Calculated properties

compound	system	method	remark	result
substrate-free cubic CeO2 film (Fm-3m fluorite phase, (100) orientation, 6 cation layers)	with 1 × (O replaced by 2 F) on each face per 29 Å² cell	r2SCAN+rVV10	the same calculation in HSE06 missed its lab check; the k-mesh can miss a band edge	bulk-referenced ionization potential (average of the two surfaces) 7.99 eV
Pca2_1 HfO2 (101) slab in vacuum (8 cation layers)	polar axis c, with 4 H2O taken up on each face per 36 Å² cell	r2SCAN+rVV10	not checked against measurements; it may have no barrier to the lower form; some molecules are loosely bound and turn easily; sensitive to the arrangement of H; only metastable; the k-mesh can miss a band edge	IE of the P⁻ face 6.01 eV; electron affinity (negative polarization face) 2.62 eV
Pca2_1 ZrO2 (001) slab in vacuum (6 cation layers)	polar axis c, 1×2 cell, with 2 × (OH⁻ added on the positive face and H⁺ added on the negative face), doped with 1 Mg for Zr and 1 O vacancy per 53 Å² cell, dopants in the outermost cation layer at the polarization's negative face	r2SCAN+rVV10	not checked against measurements; sensitive to the arrangement of H; the k-mesh can miss a band edge	ionization energy at the positive polar face 6.45 eV; IE of the P⁻ face 6.58 eV; EA (positive polar face) 2.67 eV; electron affinity (negative polarization face) 2.80 eV; calculated electronic band gap (counting any surface states) 3.78 eV
free-standing (100) slab of tetragonal (P42/nmc) Hf0.5Zr0.5O2 with 8 cation layers	indexed on a 3.6 × 3.6 × 5.2 Å cell, Hf and Zr in alternate planes, with 3 HCl taken up on each face per 37 Å² cell	r2SCAN+rVV10	the same calculation in HSE06 missed its lab check; some molecules are loosely bound and turn easily; sensitive to the arrangement of H; the k-mesh can miss a band edge	bulk-referenced ionization potential (average of the two surfaces) 8.50 eV
Pca2_1 HfO2 (100) slab in vacuum (6 cation layers)	polar axis c, 1×2 cell, bare, doped with 1 Ba for Hf and 1 O vacancy per 51 Å² cell, dopants in the second cation layer	r2SCAN+rVV10	not checked against measurements; includes a lasting rearrangement of the host; the k-mesh can miss a band edge	vacuum level on the side nearer the dopants minus the valence band edge energy 7.58 eV; ionization energy at the surface far from the dopants 7.67 eV; EEA at the dopant-side face 3.27 eV; depth of the conduction band minimum below the vacuum level of the far face 3.37 eV; calculated electronic band gap (counting any surface states) 4.30 eV
free-standing (001) slab of monoclinic (P21/c) Hf0.5Zr0.5O2 with 6 cation layers	Hf and Zr in alternate planes, 2×1 cell, bare, doped with 1 Ca for Hf and 1 O vacancy per 53 Å² cell, dopants in the middle layers	r2SCAN+rVV10	not checked against measurements; the k-mesh can miss a band edge	ionisation energy at the face with the higher vacuum level before doping 8.12 eV; IP (face with the lower vacuum level prior to doping) 7.28 eV; χ at the face whose vacuum level was higher before doping 4.06 eV; EA of the face with the lower vacuum level before doping 3.22 eV; calculated electronic band gap (counting any surface states) 4.06 eV
free-standing (-111) slab of monoclinic (P21/c) Hf0.5Zr0.5O2 with 6 cation layers	Hf and Zr in alternate planes, bare, doped with 1 Ce for Hf per 44 Å² cell, dopants in the second cation layer	r2SCAN+rVV10	not checked against measurements; the k-mesh can miss a band edge	vacuum level on the side nearer the dopants minus the valence band edge energy 6.78 eV; ionization energy at the surface far from the dopants 6.84 eV; EEA at the dopant-side face 4.87 eV; depth of the conduction band minimum below the vacuum level of the far face 4.93 eV; calculated electronic band gap (counting any surface states) 1.90 eV
a free-standing (0001) film of 6 cation layers cut from hexagonal (P-3m1) La2O3	indexed on a 3.9 × 3.9 × 6.1 Å cell, 2×2 cell, bare, doped with 1 Al for La per 53 Å² cell, dopants in the second cation layer	one-shot HSE06 on r2SCAN+rVV10 orbitals and geometries	not checked against measurements; the k-mesh can miss a band edge	vacuum level on the side nearer the dopants minus the valence band edge energy 6.43 eV; ionization energy at the surface far from the dopants 5.82 eV; EEA at the dopant-side face 1.55 eV; depth of the conduction band minimum below the vacuum level of the far face 0.93 eV; calculated electronic band gap (counting any surface states) 4.89 eV
Pca2_1 ZrO2 (010) slab in vacuum (6 cation layers)	polar axis c, with 4 H2O taken up on each face per 27 Å² cell	HSE06 on r2SCAN+rVV10 geometries	this method missed its lab check; some molecules are loosely bound and turn easily; sensitive to the arrangement of H; the k-mesh can miss a band edge	bulk-referenced ionization potential (average of the two surfaces) 8.68 eV
Pca2_1 HfO2 (010) slab in vacuum (6 cation layers)	polar axis c, 2×1 cell, bare, doped with 2 Gd for Hf and 1 O vacancy per 53 Å² cell, dopants in the middle layers	one-shot HSE06 on r2SCAN+rVV10 orbitals and geometries	not checked against measurements; includes the doped film's leaving its phase; the k-mesh can miss a band edge; 4f levels left out	ionisation energy at the face with the higher vacuum level before doping 8.64 eV; IP (face with the lower vacuum level prior to doping) 8.97 eV; χ at the face whose vacuum level was higher before doping 3.47 eV; EA of the face with the lower vacuum level before doping 3.80 eV; calculated electronic band gap (counting any surface states) 5.17 eV
a free-standing (111) film of 6 cation layers cut from polar orthorhombic (Pca21) HfO2	polar axis c, with 1 × (OH⁻ added on the positive face and H⁺ added on the negative face), doped with 2 Al for Hf and 1 O vacancy per 45 Å² cell, dopants in the middle layers	r2SCAN+rVV10	not checked against measurements; the doped film is only metastable; sensitive to the arrangement of H; the k-mesh can miss a band edge	ionization energy at the positive polar face 6.51 eV; IE of the P⁻ face 5.81 eV; EA (positive polar face) 2.16 eV; electron affinity (negative polarization face) 1.46 eV; calculated electronic band gap (counting any surface states) 4.35 eV
Pca2_1 Hf0.5Zr0.5O2 (111) slab in vacuum (6 cation layers)	polar axis c, Hf and Zr in alternate planes, with 1 × (OH⁻ added on the positive face and H⁺ added on the negative face), doped with 1 Ti for Hf per 45 Å² cell, dopants in the middle layers	one-shot HSE06 on r2SCAN+rVV10 orbitals and geometries	not checked against measurements; sensitive to the arrangement of H; the k-mesh can miss a band edge	ionization energy at the positive polar face 7.35 eV; IE of the P⁻ face 6.76 eV; EA (positive polar face) 2.61 eV; electron affinity (negative polarization face) 2.03 eV; calculated electronic band gap (counting any surface states) 4.73 eV
(001) slab in vacuum with 10 cation layers cleaved from bulk α-PbO2-type SnO2 (space group Pbcn)	indexed on a 4.7 × 5.7 × 5.2 Å cell, bare	one-shot HSE06 on r2SCAN+rVV10 orbitals and geometries	this method missed its lab check; the k-mesh can miss a band edge	bulk-referenced ionization potential (average of the two surfaces) 9.13 eV
a free-standing (11-20) film of 8 cation layers cut from hexagonal (P-3m1) La2O3	indexed on a 3.9 × 3.9 × 6.1 Å cell, with 4 H2O taken up on each face per 41 Å² cell	one-shot HSE06 on r2SCAN+rVV10 orbitals and geometries	not checked against measurements; some molecules are loosely bound and turn easily; sensitive to the arrangement of H; the k-mesh can miss a band edge	ionization potential (IP) at the face with the higher vacuum level 6.33 eV; ionisation potential referenced to the lower of the two faces' vacuum levels 6.15 eV; electron affinity (E_vac − EC), higher-E_vac face 0.87 eV; EEA on the low-vacuum-level side of the slab 0.68 eV; calculated electronic band gap (counting any surface states) 5.47 eV
freestanding (110)-oriented rutile TiO2 (P42/mnm) film 6 cation layers thick	2×1 cell, bare, doped with 2 Lu for Ti and 1 O vacancy per 38 Å² cell, dopants in the second cation layer	r2SCAN+rVV10	not checked against measurements; the k-mesh can miss a band edge; 4f levels left out	vacuum level on the side nearer the dopants minus the valence band edge energy 7.93 eV; ionization energy at the surface far from the dopants 7.67 eV; EEA at the dopant-side face 5.52 eV; depth of the conduction band minimum below the vacuum level of the far face 5.25 eV; calculated electronic band gap (counting any surface states) 2.41 eV
a free-standing (001) film of 6 cation layers cut from antipolar orthorhombic (Pbca) HfO2	indexed on a 10.0 × 5.2 × 5.0 Å cell, bare, doped with 2 La for Hf and 1 O vacancy per 52 Å² cell, dopants in the second cation layer	r2SCAN+rVV10	not checked against measurements; includes a lasting rearrangement of the host; the k-mesh can miss a band edge	vacuum level on the side nearer the dopants minus the valence band edge energy 6.57 eV; ionization energy at the surface far from the dopants 7.08 eV; EEA at the dopant-side face 2.66 eV; depth of the conduction band minimum below the vacuum level of the far face 3.18 eV; calculated electronic band gap (counting any surface states) 3.90 eV